formula, symmetry, case, theory, remark, result
scheelite SrWO4, "I41/a, #88", "Mn_W center, on 1 of 8 sublattice sites", PBEsol, -, net spin moment of the cell 1 μB; largest spin moment on one atom 0.722 μB
Cd4HgS3Te2, Cm, "Sb substituting for Te (site 1 of 2), 1 in 6", PBEsol, doubtful, net spin moment of the cell 0.111 μB; largest spin moment on one atom 0.027 μB
Ba4Ta2O9, P63/m, "Cd substituting for Ta, 1 in 4", BLYP, -, net spin moment of the cell 3 μB; largest spin moment on one atom 0.503 μB
MoO3-II, P21/m, "Ru substituting for Mo, 1 in 8", LDA, -, net spin moment of the cell 2 μB; largest spin moment on one atom 0.953 μB
W2MoVTe8, "P3m1, #156", "Bi_Te center (site 3 of 8), on 1 of 24 sublattice sites", SCAN+rVV10, -, net spin moment of the cell 4 μB; largest spin moment on one atom 1.539 μB
BeCd4Se5, "I-4, #82", "As_Se center (next to 4 Cd), on 1 of 15 sublattice sites", r²SCAN, -, net spin moment of the cell 0.999 μB; largest spin moment on one atom 0.314 μB
Li2MnSnSe4, "I-4, #82", "V_Sn⁰ center, 32-site supercell", r²SCAN, -, net spin moment of the cell 0.000 μB; largest spin moment on one atom 4.135 μB
Y2CI2, "P-3m1, #164", "V_C⁰ center, 45-site supercell", MGGAC, doubtful, net spin moment of the cell 0.489 μB; largest spin moment on one atom 0.023 μB
fergusonite YNbO4, "C2/c, #15", "Pd_Nb center, on 1 of 8 sublattice sites", r²SCAN+D3(BJ), -, net spin moment of the cell 1 μB; largest spin moment on one atom 0.313 μB
CsNaPb2Br6, "R3, #146", "Li_i⁰ center, 30-site supercell", mBEEF, -, net spin moment of the cell 0.994 μB; largest spin moment on one atom 0.325 μB
Zn3Mo2O9, "P21/m, #11", "Rh_Zn center (site 3 of 3), on 1 of 6 sublattice sites", r²SCAN, -, net spin moment of the cell 1 μB; largest spin moment on one atom 0.681 μB
In5AlAs6, "P31m, #157", "V_As⁰ center (site 3 of 3), 36-site supercell", LDA, doubtful, net spin moment of the cell 0.001 μB; largest spin moment on one atom 0.000 μB
Cs2AgVS4, "Fddd, #70", "Sn_V center, 25% Sn-doped", GAM, doubtful, net spin moment of the cell 1.001 μB
GaAl6P2As5, R3m, "neutral As vacancy (site 1 of 5), 42-atom cell", BEEF-vdW, doubtful, net spin moment of the cell 0.375 μB; largest spin moment on one atom 0.044 μB
In5Ga2As7, "P1, #1", "In_As⁰ center (site 4 of 7), 28-site supercell", PBEsol, doubtful, net spin moment of the cell 0.443 μB; largest spin moment on one atom 0.047 μB
double perovskite LiLa2SbO6, -, "V_Li⁰ center, 40-site supercell", r²SCAN+rVV10, -, net spin moment of the cell 0.974 μB; largest spin moment on one atom 0.078 μB